PET-OMat-S (machine-learned potential) predicts that CuAu-I-type MnPd ((001)-plane biaxial strain: +1%) (remark: doubtful: it relaxed to a cell whose proportions differ from the given one's by over 8%) has a largest normal-mode wavenumber at the simulation cell's Brillouin-zone center of 205.4 1/cm, an energy relative to the unstrained structure of 0.199 meV/atom and an average in-plane stress (σ_xx + σ_yy)/2 (tensile > 0) of 0.216 GPa.